Calculated properties

crystal; symmetry; functional; result
C₁₄H₂₆NiO₆; #2; r2SCAN+rVV10; "C11 31.4 GPa; C12 9.3 GPa; C13 8.9 GPa; C22 17.8 GPa; C23 9.5 GPa; C33 18.0 GPa"
α-cerium dicarbide; -; r2SCAN; "C11 147 GPa; C12 70.9 GPa; C13 -9.1 GPa; C33 351 GPa; C44 11.9 GPa; C66 70.9 GPa"
TmNiGa₂; #63; r2SCAN; "C11 197 GPa; C12 75.9 GPa; C13 106 GPa; C22 166 GPa; C23 49.7 GPa; C33 176 GPa"
Ca4Y3S8; C2/m; r2SCAN; "C44 33.5 GPa; C55 35.6 GPa; C66 36.3 GPa; C15 -2.4 GPa; C25 0.4 GPa; C35 -2.1 GPa"
SrMg₃Ge₂; #12; r2SCAN; C46 -7.6 GPa
Cr₂Ti₃Nb(PO₄)₆; #1; r2SCAN+U; "C11 194 GPa; C12 107 GPa; C13 93.5 GPa; C22 205 GPa; C23 99.8 GPa; C33 195 GPa"
YbP₅; #11; r2SCAN; "C44 31.1 GPa; C55 39.7 GPa; C66 33.6 GPa; C15 -21.7 GPa; C25 1.1 GPa; C35 -16.3 GPa"
Ca₃AgGa₂; #65; r2SCAN; "C11 81.8 GPa; C12 9.0 GPa; C13 34.8 GPa; C22 83.5 GPa; C23 32.8 GPa; C33 57.8 GPa"
BaMnSe₂; #14; r2SCAN+rVV10; "C11 62.1 GPa; C12 38.6 GPa; C13 22.6 GPa; C22 87.0 GPa; C23 32.1 GPa; C33 53.4 GPa"
NdRu₂Si₂; #139; r2SCAN; "C11 279 GPa; C12 119 GPa; C13 81.4 GPa; C33 192 GPa; C44 82.7 GPa; C66 124 GPa"
AgH3C5O3S; P-1; r2SCAN; "C45 0.0 GPa; C46 0.6 GPa; C56 0.2 GPa"
FePt₃; #59; r2SCAN; "C44 59.5 GPa; C55 46.1 GPa; C66 63.5 GPa"